First-principles data

According to PBEsol, a lone Co adatom on the Ge-alloyed Cu(111) surface, with Ge in 25% of top-layer sites (remark: the same calculation in r2SCAN+rVV10 missed its lab check on metal adatoms; the added element's arrangement is assumed) has an adatom adsorption energy, E_ads = E(slab+atom) − E(slab) − E(atom) of -3.245 eV.